With HISS, we obtain for a neutral missing copper atom (VCu) (next to 1 Au and 11 Cu) in AuCu4 (space group Immm, no. 71) (35-atom cell) a N(E) within ~0.4 eV of E_F of 0.216 states/eV per atom.